formula; space group; case; method; remark; result; experiment
Sr2MgSe3; Immm; -; GGA-PBEsol; -; calculated smallest direct gap 2.095 eV; -
ordered Ga₀.₂Al₀.₈As; I4̄m2, no. 119; -; HSE; -; calculated smallest direct gap 2.159 eV; -
potassium lithium thallium antimonide KLiTlSb; R3m, no. 160; -; r²SCAN; -; calculated smallest direct gap 1.216 eV; -
BrIOSr₂; Ima2, no. 46; +1.5% biaxial strain in the (100) plane, other dimensions held; HSE; -; "calculated smallest direct gap 4.614 eV; E_strain 1.955 meV/atom; avg. in-plane stress (+ = tension) 0.655 GPa"; -
cesium potassium palladium hydride CsKPdH₂; R3m, no. 160; on the lattice of CsRbPdH2; HSEsol; -; calculated smallest direct gap 2.661 eV; -
IMgNaTe; P3m1, no. 156; -; GGA-PBEsol; -; calculated smallest direct gap 2.497 eV; -
Cd₄GeO₈Sn; C2/m, no. 12; +1.5% biaxial strain in the (010) plane, other dimensions held; HSE; -; "calculated smallest direct gap 1.802 eV; E_strain 6.011 meV/atom; avg. in-plane stress (+ = tension) 4.681 GPa"; -
AgAlS₄Si; I4̄, no. 82; -0.5% biaxial strain in the (001) plane; N12; -; calculated smallest direct gap 3.412 eV; -
Hf2Ru3Sn; P-3m1; -; HISS+SOC; -; calculated smallest direct gap 1.392 eV; -
cesium scandium selenide CsScSe₂; C2/c, no. 15; -; GW (G0W0@HSE06); -; calculated smallest direct gap 4.359 eV; -
As₃Ga₅PSb; R3m, no. 160; +2.25% uniaxial strain along [11-20], other dimensions held; HSE; -; calculated smallest direct gap 0.251 eV; -
barium strontium tin sulfide BaSrSn₂S₆; Amm2, no. 38; -; PBEsol+D3(BJ); doubtful: the gap is so narrow that the bands may be crossed or inverted; calculated smallest direct gap 0.101 eV; -
zinc-blende ZnS; F-43m; -1% uniaxial strain along [001]; HSE; -; calculated smallest direct gap 3.212 eV; unstrained ZnS (cubic, F-43m): band gap 3.8 eV (single crystal)
Ti2Sn2Te3SSe4; P1; -; r2SCAN+SOC; -; calculated smallest direct gap 0.601 eV; -
Al3PAsSb; C222; on the lattice of Ga3PAsSb; CAM-B3LYP; -; calculated smallest direct gap 4.136 eV; -
BiLaNa₂S₃Te; Pm, no. 6; -; evGW@r2SCAN; -; calculated smallest direct gap 3.297 eV; -
Ag2CdSiSeTe3; Cm; -; PBEsol+D3; -; calculated smallest direct gap 0.724 eV; -
AgAuZnGeTe4; I-4; -; HSE; -; "calculated smallest direct gap 0.451 eV; harmonic mean of the directional hole effective masses 0.109 m_e"; -
potassium zinc oxide K₂ZnO₂; Ibam, no. 72; -; evGW0@r2SCAN; -; calculated smallest direct gap 4.402 eV; -
intermetallic NaCdBi; F4̄3m, no. 216; -; LC-ωPBE; -; calculated smallest direct gap 2.956 eV; -
Se₅Sn₃Te; R3, no. 146; -0.75% biaxial strain in the (0001) plane; r2SCAN+rVV10; -; calculated smallest direct gap 0.816 eV; -
InAl3AsSb3; Cm; at 1 GPa; PBE0-1/3; -; calculated smallest direct gap 2.114 eV; -
Al₃As₃InSb; Pm, no. 6; on the lattice of InGa3SbAs3; HISS; -; calculated smallest direct gap 1.803 eV; -
CaC2-type barium peroxide; -; -; HSEsol; -; calculated smallest direct gap 3.641 eV; -
H₄Lu₂Te; R3̄m, no. 166; -; r²SCAN; -; calculated smallest direct gap 1.716 eV; -
Cu₂LaLuO₂Se₂; P4mm, no. 99; -; DSH+SOC; -; calculated smallest direct gap 2.506 eV; -
rubidium sodium copper oxide RbNa₂CuO₂; I4/mmm, no. 139; -; HSE; -; calculated smallest direct gap 3.898 eV; -
Cu₂Se₄SiSr; I4̄2m, no. 121; on the lattice of CaCu2SiSe4; HSE; -; calculated smallest direct gap 2.578 eV; -
ordered Sn₀.₃Ge₀.₁Si₀.₆; R3m, no. 160; -; HSE; -; calculated smallest direct gap 0.373 eV; -
AlB₂GaN₄; R3m, no. 160; at 10 GPa; HSE; -; calculated smallest direct gap 5.223 eV; -
tin silicide SnSi₂; I4₁/amd, no. 141; -0.75% biaxial strain in the (001) plane; GGA-PBEsol; doubtful: the gap is so narrow that the bands may be crossed or inverted; calculated smallest direct gap 0.076 eV; -
AlAs₂Ga₃P₂; Pmm2, no. 25; -; HSE; -; calculated smallest direct gap 2.057 eV; -